Q: What does r2SCAN meta-GGA give for a neutral vacant carbon site in SnGe2C in #187 (32-atom cell)?
A: The maximum displacement of a host atom from its unrelaxed position is 0.858 Å.

Q: What does r2SCAN meta-GGA give for a neutral hydrogen interstitial defect in TiV5Sb2 in #115 (32-atom cell)?
A: The maximum displacement of a host atom from its unrelaxed position is 0.051 Å.

Task: estimate the r2SCAN meta-GGA result for a neutral silicon interstitial in ScNi2Si in #194 (32-atom cell).
Answer: maximum displacement of a host atom from its unrelaxed position 0.448 Å

Q: What does r2SCAN meta-GGA give for a neutral phosphorus interstitial in Ga3Al5P8 in #38 (32-atom cell)?
A: The maximum displacement of a host atom from its unrelaxed position is 1.104 Å.

Q: What does r2SCAN meta-GGA give for a neutral oxygen interstitial defect in In6GaPAs6 in #160 (42-atom cell)?
A: The maximum displacement of a host atom from its unrelaxed position is 0.460 Å.

Q: What does r2SCAN meta-GGA give for a neutral hydrogen interstitial defect in Ni3Au4 in #139 (35-atom cell) (remark: doubtful)?
A: The maximum displacement of a host atom from its unrelaxed position is 0.092 Å.

Task: estimate the r2SCAN meta-GGA result for a neutral hydrogen interstitial defect in CrNi6Sb in #123 (32-atom cell).
Answer: maximum displacement of a host atom from its unrelaxed position 0.027 Å

Q: What does r2SCAN meta-GGA give for a neutral Li interstitial in RbLiHgF6 in P312 (27-atom cell)?
A: The maximum displacement of a host atom from its unrelaxed position is 0.322 Å.

Q: What does r²SCAN+D3(BJ) give for a neutral gallium interstitial in InGa7Se5S3 in #156 (48-atom cell)?
A: The maximum displacement of a host atom from its unrelaxed position is 0.374 Å.

Task: estimate the r2SCAN meta-GGA result for a neutral zirconium interstitial in Sc2ZrAl5 in #139 (32-atom cell).
Answer: maximum displacement of a host atom from its unrelaxed position 3.522 Å

Q: What does r2SCAN meta-GGA give for a neutral nitrogen interstitial defect in Hf2V3Co in #166 (24-atom cell)?
A: The maximum displacement of a host atom from its unrelaxed position is 0.430 Å.

Q: What does r2SCAN meta-GGA give for a neutral palladium interstitial in PdZn2F6 in #162 (27-atom cell)?
A: The maximum displacement of a host atom from its unrelaxed position is 2.203 Å.

Task: estimate the r2SCAN meta-GGA result for a neutral In interstitial in In3Al2NP4 in Cm (30-atom cell).
Answer: maximum displacement of a host atom from its unrelaxed position 1.674 Å

Task: estimate the r2SCAN meta-GGA result for a neutral As interstitial in Ga3BN2As2 in Cm (32-atom cell).
Answer: maximum displacement of a host atom from its unrelaxed position 0.968 Å

Task: estimate the HSE06 hybrid DFT result for a neutral helium interstitial defect in LiTl2FeF6 in #225 (30-atom cell).
Answer: maximum displacement of a host atom from its unrelaxed position 0.367 Å

Task: estimate the r2SCAN meta-GGA result for a neutral platinum interstitial in vacancy-ordered double perovskite cesium platinum iodide (36-atom cell).
Answer: maximum displacement of a host atom from its unrelaxed position 0.330 Å

Task: estimate the r2SCAN meta-GGA result for a neutral tellurium interstitial in Co2PtTe4 in #227 (28-atom cell).
Answer: maximum displacement of a host atom from its unrelaxed position 1.555 Å

Task: estimate the r2SCAN meta-GGA result for a neutral tungsten interstitial in Ti2W2N3 in #139 (35-atom cell).
Answer: maximum displacement of a host atom from its unrelaxed position 0.624 Å

Task: estimate the r2SCAN meta-GGA result for a neutral hydrogen interstitial defect in cristobalite-type germanium dioxide in #92 (24-atom cell).
Answer: maximum displacement of a host atom from its unrelaxed position 0.304 Å

Q: What does r2SCAN meta-GGA give for a neutral phosphorus interstitial in Ga4P3Sb in #156 (32-atom cell)?
A: The maximum displacement of a host atom from its unrelaxed position is 1.980 Å.

Q: What does r²SCAN+D3(BJ) give for a neutral Se interstitial in Zr2SnPtSe8 in P3m1 (36-atom cell)?
A: The maximum displacement of a host atom from its unrelaxed position is 1.165 Å.

Task: estimate the r2SCAN meta-GGA result for a neutral lanthanum interstitial in La2BiTe in #141 (32-atom cell).
Answer: maximum displacement of a host atom from its unrelaxed position 0.348 Å

Q: What does r2SCAN meta-GGA give for a neutral B interstitial in Pd2In in C2/m (36-atom cell)?
A: The maximum displacement of a host atom from its unrelaxed position is 0.289 Å.

Q: What does DFT (PBEsol) give for a neutral hydrogen interstitial defect in La6UO12 in #148 (38-atom cell)?
A: The maximum displacement of a host atom from its unrelaxed position is 0.252 Å.

Q: What does r2SCAN meta-GGA give for a neutral hydrogen interstitial defect in Ti4TaC4 in #87 (36-atom cell)?
A: The maximum displacement of a host atom from its unrelaxed position is 0.062 Å.

Task: estimate the r2SCAN meta-GGA result for a neutral helium interstitial defect in CsLiZrF6 in #149 (27-atom cell).
Answer: maximum displacement of a host atom from its unrelaxed position 0.039 Å

Task: estimate the r2SCAN meta-GGA result for a neutral Ga vacancy (next to 1 N) in Ga3BNP3 in Amm2 (32-atom cell).
Answer: maximum displacement of a host atom from its unrelaxed position 0.442 Å

Task: estimate the r2SCAN meta-GGA result for a neutral oxygen interstitial defect in Ba6PN2 in #2 (36-atom cell).
Answer: maximum displacement of a host atom from its unrelaxed position 1.099 Å

Q: What does r2SCAN meta-GGA give for a neutral Sb interstitial in RbSbS2 in P-1 (32-atom cell)?
A: The maximum displacement of a host atom from its unrelaxed position is 1.225 Å.

Task: estimate the r2SCAN meta-GGA result for a neutral O interstitial in HgSb2 in P-3m1 (27-atom cell).
Answer: maximum displacement of a host atom from its unrelaxed position 0.919 Å

Task: estimate the r2SCAN meta-GGA result for a neutral O interstitial in Y3PtAl3Ge2 in P-62m (27-atom cell).
Answer: maximum displacement of a host atom from its unrelaxed position 0.449 Å

Task: estimate the DFT (PBEsol) result for a neutral selenium interstitial in manganese selenide (MnSe) in #119 (32-atom cell).
Answer: maximum displacement of a host atom from its unrelaxed position 0.499 Å